First-principles data

With RPBE on r²SCAN geometries, we obtain for slip by 1/2[1-11] on the (110) plane in cubic AlRh [Pm-3m, no. 221] (under 3% tensile strain along the plane's normal, counting the work against that constant stress) (remark: not checked against measurements) a γ-surface energy at the full slip vector, atoms relaxed only perpendicular to the slip plane of 774 mJ/m².
With PBEsol on r²SCAN geometries, we obtain for slip by 1/2[1-11] on the (110) plane in cubic AlIr [Pm-3m, no. 221] (under 2% compressive biaxial strain in the plane) (remark: not checked against measurements) a γ-surface energy at the full slip vector, atoms relaxed only perpendicular to the slip plane of 1198 mJ/m².